formula  system  method  remark  core-level Hf 4f7/2 binding-energy shift (relative to the substrate's own line) [eV]  initial-state part of the Hf 4f7/2 shift (relative to the substrate's own line) [eV]  final-state (screening) part of the Hf 4f7/2 shift (relative to the substrate's own line) [eV]
HfO2(001) (monoclinic, aminated, 3.8 bridging NH2 + 3.8 bridging OH per nm²)  surface Hf atom (bonded to 6 O, and to O of the adsorbate; 1.6 Å below the adsorbate-free surface's top heavy atom) beside reacted acetylacetone (enol) (split into C5H7O2 (on Hf) and H (on N)), coverage 0.95 per nm²  r²SCAN ΔSCF on r²SCAN+rVV10 geometries  its lab check passed, but had no case like this; the surface is metastable, as it has a lower form; other products may be lower; less sure for a transition metal in a compound  0.08  -0.03  0.11